Simulation summary

compound	space group	case	theory	remark	net magnetic moment [μB per atom]
Co8Ga	I4/mmm	(001) slab, 5.2 Å slab	HISS	-	1.7
Fe2Al3	I4/mmm	(001) slab, 7.1 Å slab	r2SCAN	-	0.0
Co2Cu5	C2/m	(001) slab, 7.6 Å slab	vdW-DF-cx	-	0.5
Ni5Cu	P-6m2	(11-20) surface, 7.4 Å film	HSE06	doubtful: the cells may be in different spin or electronic states, so their differences needn't come from the stated change	0.7